First-principles data

With RPBE, we obtain for ordered TiGe0.125Si0.875 (P-1, #2) (compare: mixture) a band gap in RPBE of 0.00 eV.

With RPBE, we obtain for Ba3Ge5 (Cmcm) (compare: mixture) a band gap in RPBE of 0.00 eV.

With RPBE, we obtain for Heusler CuAuZn2 (Fm-3m) (compare: structure) a band gap in RPBE of 0.00 eV.

With RPBE, we obtain for Zr15N16 (P-1) (compare: elements) a band gap in RPBE of 0.00 eV.

With RPBE, we obtain for TiW3 (Fm-3m) (compare: mixture) a band gap in RPBE of 0.00 eV.

With RPBE, we obtain for Y8CN3 (R-3m, #166) (compare: mixture) a band gap in RPBE of 0.00 eV.

Calculations on Ba(BF4)F (Pmn21, #31) (compare: mixture) with RPBE yield a band gap in RPBE of 7.42 eV.

Calculations on V5P3N (P63/mcm, #193) (compare: mixture) with RPBE yield a band gap in RPBE of 0.00 eV.

Calculations on Pd15VSe32 (P-1, #2) (compare: elements) with RPBE yield a band gap in RPBE of 0.00 eV.

Calculations on Ti5NbC4 (C2/m, #12) (compare: mixture) with RPBE yield a band gap in RPBE of 0.00 eV.

With RPBE, we obtain for La3SiN (Pnma, #62) (compare: mixture) a band gap in RPBE of 0.00 eV.

With RPBE, we obtain for SrAu2Ga (Pnma, #62) (compare: mixture) a band gap in RPBE of 0.00 eV.

With RPBE, we obtain for Cu7Ag (Fm-3m) (compare: elements) a band gap in RPBE of 0.00 eV.